Calculated properties

We ran DFT (r2SCAN) on Zr3Nb2Ge3 (space group #193) and found that its r2SCAN resistivity of a square wire of width 8 nm at room temperature, including any spin-orbit correction is 40.8 micro-ohm cm, its r2SCAN Drude scattering time τ of electrons at room temperature, including any SOC correction is 10.8 fs, its resistivity due to phonon scattering at 77 K, calculated with Ziman's formula is 9.09 micro-ohm cm, its r²SCAN intraband plasma frequency with spin-orbit coupling correction, if any is 2.71 eV, its r2SCAN phonon-limited temperature coefficient of resistivity α at room temperature with any correction for spin-orbit coupling is 0.366 % per K and its r2SCAN electrical resistivity anisotropy ratio (max/min, including any SOC correction) is 3.31.
We ran DFT (r2SCAN) on Zr2ZnAs (space group #11) and found that its r2SCAN resistivity of a square wire of width 8 nm at room temperature, including any spin-orbit correction is 23.3 micro-ohm cm, its r2SCAN Drude scattering time τ of electrons at room temperature, including any SOC correction is 14.2 fs, its ρ_ph(77 K) from Ziman's formula (r2SCAN, with any SOC correction) is 3.86 micro-ohm cm, its r²SCAN intraband plasma frequency with spin-orbit coupling correction, if any is 3.57 eV, its r2SCAN phonon-limited temperature coefficient of resistivity α at room temperature with any correction for spin-orbit coupling is 0.366 % per K and its ρ_max/ρ_min over crystal directions is 3.89.
We ran DFT (r2SCAN) on cubic antiperovskite La3AlN and found that its r2SCAN resistivity of a square wire of width 8 nm at room temperature, including any spin-orbit correction is 56.9 micro-ohm cm, its r2SCAN Drude scattering time τ of electrons at room temperature, including any SOC correction is 11.5 fs, its ρ_ph(77 K) from Ziman's formula (r2SCAN, with any SOC correction) is 6.93 micro-ohm cm, its r²SCAN intraband plasma frequency with spin-orbit coupling correction, if any is 3.27 eV, its r2SCAN phonon-limited temperature coefficient of resistivity α at room temperature with any correction for spin-orbit coupling is 0.362 % per K and its r2SCAN electrical resistivity anisotropy ratio (max/min, including any SOC correction) is 1.00.
We ran DFT (r2SCAN) on ZrNbAl6 (space group #123) and found that its r2SCAN resistivity of a square wire of width 8 nm at room temperature, including any spin-orbit correction is 50.8 micro-ohm cm, its r2SCAN Drude scattering time τ of electrons at room temperature, including any SOC correction is 31.4 fs, its ρ_ph(77 K) from Ziman's formula (r2SCAN, with any SOC correction) is 1.59 micro-ohm cm, its r²SCAN intraband plasma frequency with spin-orbit coupling correction, if any is 2.96 eV, its relative temperature coefficient of the electron-phonon resistivity, d(ln ρ)/dT, at room temperature is 0.405 % per K and its r2SCAN electrical resistivity anisotropy ratio (max/min, including any SOC correction) is 1.36.
We ran DFT (r2SCAN) on ScZn12 (space group #139) and found that its r2SCAN resistivity of a square wire of width 8 nm at room temperature, including any spin-orbit correction is 15.8 micro-ohm cm, its r2SCAN Drude scattering time τ of electrons at room temperature, including any SOC correction is 13.9 fs, its ρ_ph(77 K) from Ziman's formula (r2SCAN, with any SOC correction) is 1.96 micro-ohm cm, its r²SCAN intraband plasma frequency with spin-orbit coupling correction, if any is 5.78 eV, its r2SCAN phonon-limited temperature coefficient of resistivity α at room temperature with any correction for spin-orbit coupling is 0.352 % per K and its r2SCAN electrical resistivity anisotropy ratio (max/min, including any SOC correction) is 1.78.
When ScZrN2 (space group #166) (spin-orbit: if heavy) is calculated with DFT (r2SCAN), the r2SCAN resistivity of a square wire of width 8 nm at room temperature, including any spin-orbit correction is 26.3 micro-ohm cm.
When Sc4InN3 (space group #194) is calculated with DFT (r2SCAN), the r2SCAN resistivity of a square wire of width 8 nm at room temperature, including any spin-orbit correction is 21.4 micro-ohm cm, the r2SCAN Drude scattering time τ of electrons at room temperature, including any SOC correction is 21.2 fs, the ρ_ph(77 K) from Ziman's formula (r2SCAN, with any SOC correction) is 1.89 micro-ohm cm, the r²SCAN intraband plasma frequency with spin-orbit coupling correction, if any is 3.84 eV, the relative temperature coefficient of the electron-phonon resistivity, d(ln ρ)/dT, at room temperature is 0.419 % per K and the r2SCAN electrical resistivity anisotropy ratio (max/min, including any SOC correction) is 20.78.
We ran DFT (r2SCAN) on Sr4Cd3Si5 (space group #187) and found that its r2SCAN resistivity of a square wire of width 8 nm at room temperature, including any spin-orbit correction is 53.5 micro-ohm cm, its r2SCAN Drude scattering time τ of electrons at room temperature, including any SOC correction is 7.5 fs, its ρ_ph(77 K) from Ziman's formula (r2SCAN, with any SOC correction) is 9.55 micro-ohm cm, its r²SCAN intraband plasma frequency with spin-orbit coupling correction, if any is 3.58 eV, its relative temperature coefficient of the electron-phonon resistivity, d(ln ρ)/dT, at room temperature is 0.352 % per K and its r2SCAN electrical resistivity anisotropy ratio (max/min, including any SOC correction) is 926.74.
When Sc2TiN3 (space group #139) is calculated with DFT (r2SCAN), the r2SCAN resistivity of a square wire of width 8 nm at room temperature, including any spin-orbit correction is 25.5 micro-ohm cm, the Drude scattering time τ at room temperature is 10.6 fs, the ρ_ph(77 K) from Ziman's formula (r2SCAN, with any SOC correction) is 1.50 micro-ohm cm, the unscreened plasma frequency ω_p from the r²SCAN functional is 5.00 eV, the r2SCAN phonon-limited temperature coefficient of resistivity α at room temperature with any correction for spin-orbit coupling is 0.447 % per K and the r2SCAN electrical resistivity anisotropy ratio (max/min, including any SOC correction) is 1.44.
We ran DFT (r2SCAN) on LaRh2Ge2 (space group #139) and found that its r2SCAN resistivity of a square wire of width 8 nm at room temperature, including any spin-orbit correction is 20.8 micro-ohm cm, its r2SCAN Drude scattering time τ of electrons at room temperature, including any SOC correction is 13.7 fs, its ρ_ph(77 K) from Ziman's formula (r2SCAN, with any SOC correction) is 3.69 micro-ohm cm, its r²SCAN intraband plasma frequency with spin-orbit coupling correction, if any is 4.04 eV, its r2SCAN phonon-limited temperature coefficient of resistivity α at room temperature with any correction for spin-orbit coupling is 0.358 % per K and its r2SCAN electrical resistivity anisotropy ratio (max/min, including any SOC correction) is 2.57.
When La3MgO (space group Pm-3m) is calculated with DFT (r2SCAN), the r2SCAN resistivity of a square wire of width 8 nm at room temperature, including any spin-orbit correction is 34.9 micro-ohm cm, the Drude scattering time τ at room temperature is 9.8 fs, the ρ_ph(77 K) from Ziman's formula (r2SCAN, with any SOC correction) is 5.03 micro-ohm cm, the unscreened plasma frequency ω_p from the r²SCAN functional is 4.38 eV, the r2SCAN phonon-limited temperature coefficient of resistivity α at room temperature with any correction for spin-orbit coupling is 0.352 % per K and the r2SCAN electrical resistivity anisotropy ratio (max/min, including any SOC correction) is 1.00.
We ran DFT (r2SCAN) on ScTi2N3 (space group C2/m) (spin-orbit: if heavy) and found that its r2SCAN resistivity of a square wire of width 8 nm at room temperature, including any spin-orbit correction is 34.3 micro-ohm cm.
We ran DFT (r2SCAN) on V3GeC (space group #63) and found that its r2SCAN resistivity of a square wire of width 8 nm at room temperature, including any spin-orbit correction is 36.8 micro-ohm cm, its r2SCAN Drude scattering time τ of electrons at room temperature, including any SOC correction is 9.9 fs, its ρ_ph(77 K) from Ziman's formula (r2SCAN, with any SOC correction) is 5.20 micro-ohm cm, its r²SCAN intraband plasma frequency with spin-orbit coupling correction, if any is 3.10 eV, its relative temperature coefficient of the electron-phonon resistivity, d(ln ρ)/dT, at room temperature is 0.408 % per K and its r2SCAN electrical resistivity anisotropy ratio (max/min, including any SOC correction) is 2.77.
We ran DFT (r2SCAN) on rock-salt scandium monosulphide and found that its r2SCAN resistivity of a square wire of width 8 nm at room temperature, including any spin-orbit correction is 38.2 micro-ohm cm, its r2SCAN Drude scattering time τ of electrons at room temperature, including any SOC correction is 3.4 fs, its ρ_ph(77 K) from Ziman's formula (r2SCAN, with any SOC correction) is 5.37 micro-ohm cm, its r²SCAN intraband plasma frequency with spin-orbit coupling correction, if any is 6.70 eV, its r2SCAN phonon-limited temperature coefficient of resistivity α at room temperature with any correction for spin-orbit coupling is 0.358 % per K and its ρ_max/ρ_min over crystal directions is 1.00.
When Y4GaGe3 (space group Pmm2) is calculated with DFT (r2SCAN), the r2SCAN resistivity of a square wire of width 8 nm at room temperature, including any spin-orbit correction is 21.6 micro-ohm cm, the r2SCAN Drude scattering time τ of electrons at room temperature, including any SOC correction is 12.0 fs, the resistivity due to phonon scattering at 77 K, calculated with Ziman's formula is 5.12 micro-ohm cm, the r²SCAN intraband plasma frequency with spin-orbit coupling correction, if any is 3.52 eV, the r2SCAN phonon-limited temperature coefficient of resistivity α at room temperature with any correction for spin-orbit coupling is 0.360 % per K and the r2SCAN electrical resistivity anisotropy ratio (max/min, including any SOC correction) is 6.43.
We ran DFT (r2SCAN) on Sc2ZnN (space group #63) and found that its r2SCAN resistivity of a square wire of width 8 nm at room temperature, including any spin-orbit correction is 24.2 micro-ohm cm, its r2SCAN Drude scattering time τ of electrons at room temperature, including any SOC correction is 14.1 fs, its ρ_ph(77 K) from Ziman's formula (r2SCAN, with any SOC correction) is 4.12 micro-ohm cm, its r²SCAN intraband plasma frequency with spin-orbit coupling correction, if any is 2.92 eV, its r2SCAN phonon-limited temperature coefficient of resistivity α at room temperature with any correction for spin-orbit coupling is 0.417 % per K and its ρ_max/ρ_min over crystal directions is 9.97.
We ran DFT (r2SCAN) on ScTiN2 (space group #123) and found that its r2SCAN resistivity of a square wire of width 8 nm at room temperature, including any spin-orbit correction is 21.5 micro-ohm cm, its r2SCAN Drude scattering time τ of electrons at room temperature, including any SOC correction is 7.6 fs, its ρ_ph(77 K) from Ziman's formula (r2SCAN, with any SOC correction) is 1.48 micro-ohm cm, its r²SCAN intraband plasma frequency with spin-orbit coupling correction, if any is 5.90 eV, its relative temperature coefficient of the electron-phonon resistivity, d(ln ρ)/dT, at room temperature is 0.438 % per K and its r2SCAN electrical resistivity anisotropy ratio (max/min, including any SOC correction) is 1.52.
We ran DFT (r2SCAN) on Ti8CN2 (space group #12) and found that its r2SCAN resistivity of a square wire of width 8 nm at room temperature, including any spin-orbit correction is 110.8 micro-ohm cm, its r2SCAN Drude scattering time τ of electrons at room temperature, including any SOC correction is 18.7 fs, its ρ_ph(77 K) from Ziman's formula (r2SCAN, with any SOC correction) is 9.26 micro-ohm cm, its r²SCAN intraband plasma frequency with spin-orbit coupling correction, if any is 1.72 eV, its r2SCAN phonon-limited temperature coefficient of resistivity α at room temperature with any correction for spin-orbit coupling is 0.408 % per K and its r2SCAN electrical resistivity anisotropy ratio (max/min, including any SOC correction) is 1.49.
We ran DFT (r2SCAN) on Li8Mg (space group #148) (spin-orbit: if heavy) and found that its r2SCAN resistivity of a square wire of width 8 nm at room temperature, including any spin-orbit correction is 30.8 micro-ohm cm.
We ran DFT (r2SCAN) on Ca3ErPd4 (space group #123) and found that its r2SCAN resistivity of a square wire of width 8 nm at room temperature, including any spin-orbit correction is 14.9 micro-ohm cm, its r2SCAN Drude scattering time τ of electrons at room temperature, including any SOC correction is 22.9 fs, its ρ_ph(77 K) from Ziman's formula (r2SCAN, with any SOC correction) is 1.96 micro-ohm cm, its unscreened plasma frequency ω_p from the r²SCAN functional is 4.85 eV, its r2SCAN phonon-limited temperature coefficient of resistivity α at room temperature with any correction for spin-orbit coupling is 0.343 % per K and its r2SCAN electrical resistivity anisotropy ratio (max/min, including any SOC correction) is 1.25.
We ran DFT (r2SCAN) on TiNb3C4 (space group #65) and found that its r2SCAN resistivity of a square wire of width 8 nm at room temperature, including any spin-orbit correction is 27.2 micro-ohm cm, its r2SCAN Drude scattering time τ of electrons at room temperature, including any SOC correction is 5.3 fs, its ρ_ph(77 K) from Ziman's formula (r2SCAN, with any SOC correction) is 2.20 micro-ohm cm, its unscreened plasma frequency ω_p from the r²SCAN functional is 6.46 eV, its r2SCAN phonon-limited temperature coefficient of resistivity α at room temperature with any correction for spin-orbit coupling is 0.430 % per K and its r2SCAN electrical resistivity anisotropy ratio (max/min, including any SOC correction) is 1.01.
When Sc5Ti3N8 (space group #166) is calculated with DFT (r2SCAN), the r2SCAN resistivity of a square wire of width 8 nm at room temperature, including any spin-orbit correction is 31.9 micro-ohm cm, the r2SCAN Drude scattering time τ of electrons at room temperature, including any SOC correction is 11.2 fs, the ρ_ph(77 K) from Ziman's formula (r2SCAN, with any SOC correction) is 0.78 micro-ohm cm, the r²SCAN intraband plasma frequency with spin-orbit coupling correction, if any is 5.25 eV, the relative temperature coefficient of the electron-phonon resistivity, d(ln ρ)/dT, at room temperature is 0.491 % per K and the r2SCAN electrical resistivity anisotropy ratio (max/min, including any SOC correction) is 1.03.
We ran DFT (r2SCAN) on Sr2Ni5Zn5 (space group #47) and found that its r2SCAN resistivity of a square wire of width 8 nm at room temperature, including any spin-orbit correction is 12.5 micro-ohm cm, its r2SCAN Drude scattering time τ of electrons at room temperature, including any SOC correction is 15.5 fs, its ρ_ph(77 K) from Ziman's formula (r2SCAN, with any SOC correction) is 2.85 micro-ohm cm, its r²SCAN intraband plasma frequency with spin-orbit coupling correction, if any is 4.37 eV, its r2SCAN phonon-limited temperature coefficient of resistivity α at room temperature with any correction for spin-orbit coupling is 0.355 % per K and its r2SCAN electrical resistivity anisotropy ratio (max/min, including any SOC correction) is 4.18.
We ran DFT (r2SCAN) on Sc3ZrN4 (space group #65) and found that its r2SCAN resistivity of a square wire of width 8 nm at room temperature, including any spin-orbit correction is 25.9 micro-ohm cm, its Drude scattering time τ at room temperature is 17.1 fs, its ρ_ph(77 K) from Ziman's formula (r2SCAN, with any SOC correction) is 0.39 micro-ohm cm, its unscreened plasma frequency ω_p from the r²SCAN functional is 5.07 eV, its r2SCAN phonon-limited temperature coefficient of resistivity α at room temperature with any correction for spin-orbit coupling is 0.524 % per K and its r2SCAN electrical resistivity anisotropy ratio (max/min, including any SOC correction) is 1.01.